CH3C(CH3)O on the (110) surface of tungsten by r2SCAN+rVV10//rev-vdW-DF2 (remark: the same calculation in rev-vdW-DF2 missed its lab check) => adsorption energy E_ads (negative = bound) -2.25 eV, formation energy (gas-phase references: CH4, H2O, H2) 0.98 eV
β-silicon carbide, Fe_Si defect, q = +1, 1 unpaired spin, without phonon-carrier scattering by r2SCAN + T-matrix and Boltzmann transport (remark: this method missed its lab check on dopants that give free carriers; the defect's scattering is probably a little low; leaves out scattering by the defect's spin or reorientation; may not be converged in the phonon mesh) => critical defect concentration for a 10% drop in κ_L at 300 K 5.9e+18 cm^-3, critical defect concentration for a 50% drop in κ_L at 300 K 1.3e+20 cm^-3
hydroxylated α-cristobalite SiO2(101) (4.9 OH/nm², single silanols), etch step (*O)2HfF2 + HF(g) + H2O(g) → (*O)HfF3 + *OH + H2O(g) (HF breaking the Hf-O back bond, with H2O as the proton's relay; once the site has reacted with 1 HF; Hf in place of the reacting Si atom; the site also has a dative bond to *OH), cell area 1.63 nm² by transition-state theory on rev-vdW-DF2//r2SCAN+rVV10 (remark: r2SCAN+rVV10 missed its lab check on barriers; a lower path may exist; the products lie above the transition state; the saddle may be that of another motion) => log10 of the rate constant of crossing the barrier in s⁻¹ (from an intermediate, 25 °C) 3.3, log10 of the rate constant of crossing the barrier in s⁻¹ (from an intermediate, 250 °C) 7.7, log10 of the rate constant of crossing the barrier in s⁻¹ (from an intermediate, 600 °C) 10.0
a single Mo adatom on two layers of pseudomorphic Pt on Ru(0001) by r2SCAN+rVV10 (remark: this method missed its lab check on metal adatoms; the adatom is metastable, as it's lower once it enters or rearranges the surface; functionals disagree on its spin; the added element's arrangement is assumed) => adatom binding energy relative to the free atom (negative = bound) -4.128 eV
an isolated pair of neutral Ar and Ag atoms, lowest electronic state found, head-on collision, by centre-of-mass energy by scalar-relativistic LDA (remark: not checked against measurements) => internuclear separation at closest approach for E = 1 eV 2.089 Å, internuclear separation at closest approach for E = 3 eV 1.857 Å, internuclear separation at closest approach for E = 10 eV 1.587 Å, internuclear separation at closest approach for E = 30 eV 1.329 Å, internuclear separation at closest approach for E = 100 eV 1.040 Å, internuclear separation at closest approach for E = 300 eV 0.806 Å
theta-alumina [C2/m], V_O–V_Al complex, charge-state-specific ground-state geometry by HSE06 (remark: not checked against measurements) => transition level ε(0/−1) measured from the VBM 1.62 eV, dε(0/-1)/dP, referenced to the VBM 6 meV/GPa, d(E_C − E_T)/dp, 0/-1 level 39 meV/GPa
amorphous InGaZnO4 of low density (4.75 g/cm³), O atom (bonded to 1 In, 1 Ga and 1 Zn; 2.47 Å from the defect) at an O vacancy holding two H (charge 0; as two H on metals; the missing O was bonded to 2 In, 1 Ga and 1 Zn; nearest metals Zn at 2.0 Å, Ga at 2.4 Å, In at 2.5 Å, In at 2.5 Å and Ga at 3.3 Å) by r2SCAN (remark: such values missed their lab check; a learned potential made the glass; the sign means little, as η is near 1) => ¹⁷O quadrupole coupling constant (C_Q) -4.23 MHz, quadrupole asymmetry parameter η 0.93
otherwise bare In0.25Ga0.75N(10-10), reaction H* + H* → H2(g) (recombinative desorption) at two bonded surface atoms (Ga-H and N-H), 1.39 nm² supercell by rev-vdW-DF2//r2SCAN+rVV10 (remark: r2SCAN+rVV10 missed its lab check on barriers; one random arrangement of the alloy) => activation energy barrier (E_a) 2.32 eV, energy barrier of the reverse surface reaction, from adsorbed products 0.72 eV
HfF4(100), reaction Hf* + 4 F* + CH3SH(g) → Hf vacancy + HfF3(SCH3)(g) + HF(g) at a top Hf atom (originally bonded to 6 F), 1.52 nm² supercell by r2SCAN+rVV10 (remark: this method missed its lab check on which materials etch) => overall reaction energy per atom removed 4.57 eV
bixbyite yttrium oxide, Ar_i defect by r2SCAN with HSE06 band edges (remark: the carriers may be the host's own; a lower state may be missing; the guest may have taken a host atom's site; the host's gap may be too narrow; the carriers probably lie mostly on the host's atoms) => transition level ε(+2/0) measured from the VBM 0.93 eV, transition level ε(+2/0) measured down from the CBM 4.72 eV
cubic ZnTe (zinc telluride) [F-43m], S on Te's site at the coherent twin boundary on (111), rotation twin, q = 0 by HSE06 on r2SCAN geometries (remark: not checked against measurements) => segregation energy at the site closest to the fault plane (negative = bound) 0.006 eV, segregation energy at the lowest-energy site near the fault (negative = bound) 0.001 eV
fluorinated β-Ga2O3(010), with 11.6 F per nm², reaction Ga* + 3 F* + 2 pyridine(g) → Ga vacancy + GaF3(py)2(g) (py = pyridine) at a top Ga atom (originally bonded to 3 F and 2 O), 1.37 nm² cell by RPBE//r2SCAN+rVV10 (remark: not checked against measurements; the surface is metastable, as it has a lower form) => overall reaction energy per atom removed 0.48 eV
Si-Sn bond breaking by HF(aq) in SiGeSn modeled as a SiH2(OH)-SnH3 cluster, microsolvated by 3 extra waters, 1 mol/L etchant, associative route by ωB97M-V/C-PCM//B3LYP-D4 (remark: this method missed its lab check; in ωB97M-V/SMD it lies below a neighboring minimum, so is no barrier from that side) => Gibbs energy change at 25 °C on going from the separated reactants to transition state 1 (Si-F formation accompanied by 2 H transfers) 62.2 kJ mol⁻¹, Gibbs free energy of TS2 (2 H transfers) relative to the separated reactants at 25 °C 60.6 kJ mol⁻¹
ScAu2 [I4/mmm], r2SCAN structure by r2SCAN => v_F (Fermi-surface average) 7.06 ×10⁵ m/s
free-standing HfO2 slab (parent phase: polar orthorhombic Pca21, orientation: (011), cation layers: 12), polar axis ∥ c, H2O adsorbed on both sides (3 per side per 37 Å² cell), the positive side losing 1 H⁺ per cell to the negative side by r2SCAN+rVV10 (remark: not checked against measurements) => average bond distance in metal layer 7 counting from the positively polarised surface 2.131 Å, average bond distance in metal layer 8 counting from the positively polarised surface 2.131 Å, average bond distance in metal layer 9 counting from the positively polarised surface 2.130 Å, average bond distance in metal layer 10 counting from the positively polarised surface 2.131 Å, average bond distance in metal layer 11 counting from the positively polarised surface 2.130 Å, average bond distance in metal layer 12 counting from the positively polarised surface 2.109 Å
In-Ga-Zn oxide (amorphous, 3:2:1 metal atomic ratio), O atom (bonded to 3 In and 1 Ga; 3.02 Å from the defect) at an O vacancy holding two H (charge +2; as one H on metal and a hydroxyl; the missing O was bonded to 2 In, 1 Ga and 1 Zn; nearest metals Ga at 1.9 Å, Zn at 2.4 Å, In at 2.7 Å, In at 3.0 Å and In at 3.7 Å) by LAK on r2SCAN geometries (remark: such values missed their lab check; a learned potential made the glass; the sign means little, as η is near 1) => ¹⁷O quadrupole coupling constant (C_Q) -2.55 MHz
gas-phase reaction HfCpCl3 + SiF(OSiH3)3 → HfCpCl2F + SiCl(OSiH3)3, second reactant: a molecular model of a fluoride; surface modeled: silica by transition-state theory with Eckart tunneling on PW6B95-D3(BJ)//ωB97X-D3(BJ) (remark: not checked against measurements; another of the model's groups binds in the highest saddle, which may lie too low) => log₁₀ of the second-order rate constant (cm³ molecule⁻¹ s⁻¹) in the infinite-pressure limit at 100 °C -24.5, log₁₀ of the second-order rate constant (cm³ molecule⁻¹ s⁻¹) in the infinite-pressure limit at 200 °C -23.1, log₁₀ of the second-order rate constant (cm³ molecule⁻¹ s⁻¹) in the infinite-pressure limit at 300 °C -22.2, log₁₀ of the second-order rate constant (cm³ molecule⁻¹ s⁻¹) in the infinite-pressure limit at 400 °C -21.5
In-Ga-Zn oxide (amorphous, 5:1:3 metal atomic ratio), O atom (bonded to 3 In; 3.66 Å from the defect) at an O vacancy holding one H (charge -1; as H on metal; the missing O was bonded to 3 In and 1 Zn; nearest metals In at 1.9 Å, Zn at 2.3 Å, In at 2.3 Å, In at 2.5 Å and In at 3.7 Å) by r2SCAN (remark: not checked against measurements; a learned potential made the glass; it may ionize in a larger cell; metals trap two of the electrons, and in HSE06 such forms are almost never as stable as charge +1; without the cell's charged background, about 0.2 eV higher per unit of positive charge; with the core hole its sign may differ) => initial-state O 1s core-level shift (CLS) from the mean O binding energy in the defect-free film -0.02 eV, initial-state chemical shift of the O 1s XPS binding energy from the same atom's defect-free value 0.14 eV
C14 Os2Sc, (11-20) single crystal, in-plane transport perpendicular to [0001], fully diffuse surface scattering (p = 0) by r2SCAN + a Boltzmann size-effect model (remark: not checked against measurements; its bulk resistivity comes from a calculation that missed its lab check; the mean free path is too short for Boltzmann transport to be reliable) => resistivity at 295 K for a film thickness of 5 nm 122 uOhm cm, resistivity at 295 K for a film thickness of 10 nm 112 uOhm cm, resistivity at 295 K for a film thickness of 20 nm 108 uOhm cm
cubic LuAl2 [Fd-3m], Lu_i defect by PBEsol + transition-state theory with r2SCAN vibrations (remark: the same calculation in r2SCAN missed its lab check on diffusion in compounds; its lowest form is Lu on Al's site plus Al interstitial; a lower path may exist) => log₁₀ of the defect's own diffusivity (cm²/s, not multiplied by defect concentration) at 300 °C -15.0
the transition state of the gas-phase ligand exchange B(CH3)3 + Zn(C2H5)2 → B(CH2CH3)(CH3)2 + Zn(C2H5)(CH3), singlet path, step 2 of 2 by ωB97X-D3(BJ) => modulus of the imaginary frequency ω‡ 220 cm⁻¹, boron–zinc interatomic distance for the additional bond joining the reactants 2.27 Å, MBO(B–Zn) for the additional bond between reactants 1 and 2 0.15, sum of Hirshfeld charges on the atoms of the first reactant -0.21 e
β-ZrF4(100), reaction Zr(py)* + 4 F* → Zr vacancy + ZrF4(py)(g) (py = pyridine) at a top Zr atom (originally bonded to 6 F), 1.54 nm² cell by ωB97M-V//r2SCAN+rVV10 (remark: not checked against measurements) => energy to desorb the etch product 4.16 eV
bare Cu(111) surface, reaction HfCp(NMe2)3 → C11H22HfN3* + H* (by C-H scission; HfCp(NMe2)3 = (cyclopentadienyl)tris(dimethylamido)hafnium) at a full inhibitor layer of methanesulfonic acid (bound by MeSO3H → CH3SO3* + ½ H2; 5.4 per nm²), less one molecule per cell,, 10 Pa gas pressure, 1.48 nm² cell by transition-state theory on r2SCAN+rVV10 (remark: not checked against measurements; an unconfirmed saddle; the inhibitors move aside, over an unknown barrier; the reference layer relaxed to a lower form; with estimated vibrations) => activation energy of the reaction from the adsorbed state, from the local Arrhenius slope at 250 °C 0.49 eV, log10 of the pre-exponential factor for the reaction from the adsorbed state in s⁻¹ at 250 °C 12.7, log10 of the rate constant from the adsorbed state in s⁻¹ at 250 °C 8.0, log10 of the reverse rate constant in s⁻¹ at 250 °C 3.9, log10 γ (γ = reaction probability per collision) at 250 °C -3.9
transition state in the aqueous cleavage of the Ta-O bond of TaO(OH)2-OTaO(OH)2 (a cluster model of Ta2O5) by acid hydrolysis with H3O⁺, 1 further explicit water, etchant at 1 mol/L, hydrolysis; at this point: Ta-O breaks by ωB97M-V/SMD//B3LYP-D4 => Ta–O(leaving group) Wiberg bond index 0.04, q_IAO(central Ta) 2.02 e, net atomic charge of the leaving O from IAO population analysis -0.79 e
diamond cubic Si [Fd-3m], Ge on Si's site next to a vacancy of Si, net spin 1 μB at charge -1 and 0 μB at charge -2, in a metastable form at charge -1 by HISS + one-dimensional multiphonon theory with HSE06 coupling (remark: one vibration describes it poorly; such values missed their lab check badly, and real capture can be far faster) => direct multiphonon-emission cross section for conduction-band electron capture at 300 K, q = -1 1.7e-18 cm²
CH3Br* → CH3* + Br* on the N-terminated ε-TaN(10-11) surface by RPBE//rev-vdW-DF2 => activation barrier relative to the adsorbed reactant 0.15 eV, transition-state energy relative to the gas-phase reactant -0.43 eV
gas-phase dissociative electron attachment e⁻ + SnMe3(OPh) → SnMe2(OPh)⁻ + CH3 by ωB97M-V//ωB97X-D3(BJ) (remark: not checked against measurements) => thermochemical threshold at 0 K 0.58 eV
amorphous In-Zn mixed oxide with a molar In-to-Zn ratio of 1:5, O vacancy (charge +1; the missing O was bonded to 2 In and 2 Zn; nearest metals Zn at 2.0 Å, In at 2.3 Å, Zn at 2.5 Å, In at 2.9 Å and Zn at 3.3 Å) by LAK on r2SCAN geometries (remark: not checked against measurements; a learned potential made the glass; it may ionize in a larger cell; this form is never the stable one in HSE06) => In, Ga and H hyperfine-induced ESR width (SD of the full spectrum about its centre) 209.5 mT, second-moment width √M_2 of the full In, Ga and H ESR hyperfine envelope omitting the nucleus with the largest share of M_2 25.6 mT, spin-density participation ratio normalised to a cell of about 150 atoms 0.110
one Cr atom on free-standing monolayer GaS with one S vacancy in the upper face by HSE06+rVV10 on r2SCAN+rVV10 geometries (remark: not checked against measurements) => E_b for penetration through the sheet, from the most stable site 2.97 eV
fluorosilicate glass (SiOF) with 7% F (modelled as Si36F8O68), reaction Si-O + H2O → Si-OH + H-O of one molecule with one Si-O bond, at one 1.62 Å bond picked as typical, with the attacked Si bonded to 4 O, and the leaving O to 2 Si at an angle of 135° to the bond by PBE0-D3(BJ) on r2SCAN+rVV10 geometries (remark: barely checked against measurements; the glass is a bond-switching model; probably about 0.2 eV too low, to judge by coupled cluster on molecules) => transition-state energy relative to the gas-phase molecule and pristine glass 1.40 eV, energy barrier relative to the most stable pre-reaction complex at the bond 1.79 eV
lone In atom on a substrate-free pristine 1T-SnS2 single layer, transition-state structure for through-plane migration across the sheet by r2SCAN+rVV10 => absolute out-of-plane displacement from the sheet mid-plane 1.38 Å, In Bader charge 1.30 e, Hirshfeld atomic spin moment, In 0.00 Bohr magnetons, total spin magnetic moment 1 Bohr magnetons, shortest In-S distance 2.37 Å, deformation energy of the sheet 6.56 eV
w-GaN:Dy with Dy at 8.33% of cation sites, stress-free, Ga44Dy4N48 SQS supercell, one configuration by HSE06 (remark: not checked against measurements) => longitudinal acoustic velocity along c (open circuit) 7.34 km s⁻¹